Calculated properties

* C2H5* dissociation into CH3* and CH2* on the Al/Co-terminated CoAl(110) surface: harmonic transition-state theory on rev-vdW-DF2 (remark: this method missed its lab check on barriers) log10 of the forward rate constant in s⁻¹ (200 °C) 1.3, log10 of the forward rate constant in s⁻¹ (300 °C) 3.4, log10 of the forward rate constant in s⁻¹ (400 °C) 4.8, log10 of the backward rate constant in s⁻¹ (300 °C, per site at unit coverages) 1.9
* gaseous Al(vinyl)⁻, doublet, anion of: vinylaluminium: ωB97X-D3(BJ) (remark: more diffuse functions might bind the anion more; the ion is at best metastable) zero-point energy 1.072 eV, lowest harmonic wavenumber 171 cm-1, highest harmonic wavenumber 3134 cm-1
* gallium arsenide in #216, Ga-site Al at the (111) ESF, charge state 0, relative to its bulk site: r2SCAN (VASP) (remark: not checked against measurements) site energy (1.2 Å from the fault's middle towards the anion face, in cubic stacking) -0.011 eV, site energy (2.0 Å from the fault's middle towards the cation face, in hexagonal stacking) -0.002 eV, site energy (4.5 Å from the fault's middle towards the anion face, in hexagonal stacking) -0.003 eV, site energy (5.3 Å from the fault's middle towards the cation face, in cubic stacking) -0.008 eV, site energy (8.6 Å from the fault's middle towards the cation face, in cubic stacking) 0.000 eV
* PhSH adsorbed on amorphous HfO2 with 6.7 OH per nm², coverage 0.84 per nm², intact: HSE06-D3//r2SCAN+rVV10 (remark: not checked against measurements; one small patch, and a learned potential made the glass) adsorption energy (negative if bound) -1.26 eV
* gas-phase reaction RhH(CO)4 → Rh(CO)4 + H: a collision-limit estimate on PBE0-D3(BJ) with Lindemann falloff (remark: not checked against measurements) log10 of an upper bound on the rate constant in s⁻¹ (300 °C, in 100 Pa of N2) -7.9
* the gas-phase dissociative electron attachment e⁻ + AlH2(nBu) → AlH2 + nBu⁻: ωB97M-V//ωB97X-D3(BJ) (remark: not checked against measurements) thermochemical threshold energy at 0 K 3.45 eV
* isolated neutral Cl–Ge diatomic system, collision: head-on, energy: CM frame, electronic state: lowest found: scalar-relativistic Hartree-Fock (remark: not checked against measurements) distance of closest approach (at 1000 eV) 0.512 Å, distance of closest approach (at 3000 eV) 0.3385 Å
* indium-doped wurtzite AlN (16.7% of cation sites), (0001) layer biaxially strained by +3%, one Al40In8N48 quasirandom cell, no configurational averaging: r2SCAN (remark: not checked against measurements) lattice constant a 3.272 Å, lattice constant c 5.015 Å
* baddeleyite (zirconia), migration of the ruthenium interstitial, path: the lowest for long-range travel along one line, charge +4: PBEsol (remark: a rival form or path lies close; the supercell may bias an open shell's anisotropy; not checked against measurements) slope of the migration barrier with tensile biaxial strain in the (001) plane -157 meV/%, slope of the migration barrier with tensile strain under uniaxial stress along [100] 0 meV/%
* rearranged form of amorphous Si3N4 with NH2 and NH, after replacing 3.4 NH2 per nm² by Br, reaction NH2(surface) + HBr(g) → Br(surface) + NH3(g), 1.16 nm² cell: r2SCAN+rVV10 (remark: not checked against measurements; a rebuilt layer, which a real surface needn't reach; its edge-sharing tetrahedra may be unusually reactive; one patch of a glass that a learned potential made) mean reaction energy (from zero up to this coverage) -0.31 eV, mean reaction energy (from 2.6 per nm² up to this coverage) -0.17 eV
* tungsten carbide in #187, unsupported (10-10) film with a thickness of 1.77 nm, made, thickness: 14 atomic layers, surfaces: nonequivalent, top termination: C, temperature: 300 K, current direction: [1-210]: PBEsol + non-self-consistent spin-orbit coupling on rescaled r2SCAN geometries (remark: not checked against measurements; functionals differ widely on its moments) ballistic conductance per width 13.3 G₀/nm, ballistic conductance per cross-sectional area 0.588 ×10¹⁵ S/m², ratio to the bulk's ballistic conductance per area 1.97, ratio to the bulk's conductivity (at the same constant relaxation time) 1.99
* gaseous ClNO⁻, doublet, in loosely held pieces, anion of: nitrosyl chloride: ωB97X-D3(BJ) harmonic wavenumber (mode 1 of 3 in ascending order) 96 cm-1, harmonic wavenumber (mode 2 of 3 in ascending order) 185 cm-1, harmonic wavenumber (mode 3 of 3 in ascending order) 1954 cm-1
* ScCl surface species on ScSi(010) with Sc and Si in the topmost layer (axis lengths c < a < b): r2SCAN+rVV10//rev-vdW-DF2 (remark: the same calculation in rev-vdW-DF2 missed its lab check; the program warned about an electronic state) formation energy (against Sc(s), HCl(g) and H2(g)) -1.98 eV
* amorphous In-Zn oxide (In:Zn = 2:1), O atom (neighbours Zn at 2.09 Å (which has 5 O), Zn at 2.14 Å (5 O), In at 2.22 Å (6 O), In at 2.25 Å (5 O); 2.76 Å from the defect) at an O vacancy holding one H (charge 0; as H on metal; the missing O was bonded to 3 In; nearest metals In at 2.0 Å, In at 2.0 Å, In at 2.7 Å, In at 3.4 Å and In at 3.5 Å): r2SCAN (remark: not checked against measurements; a learned potential made the glass; it may ionize in a larger cell; this form is never the stable one in HSE06) isotropic ¹⁷O hyperfine coupling -39.2 MHz, principal ¹⁷O hyperfine value (smallest in size) -29.5 MHz, principal ¹⁷O hyperfine value (middle in size) -30.0 MHz, principal ¹⁷O hyperfine value (largest in size) -58.1 MHz
* copper dialuminide in #140, V_Al–S complex, S neighboring 4 Al and 2 Cu, vacancy creation included, reference states: S2(g) for added S, elemental aluminum for removed Al: PBEsol on rescaled r2SCAN geometries (remark: not checked against measurements) solution energy (without zero-point energy) -0.32 eV, solution energy (with zero-point energy from r2SCAN) -0.30 eV
* elementary step CHCHC(O)CHCHCCH* + * → CHCHC(O)CHCHC* + CH* on Mo(110): optB88-vdW//rev-vdW-DF2 (remark: the same calculation in rev-vdW-DF2 missed its lab check) activation barrier from the adsorbed reactant 0.70 eV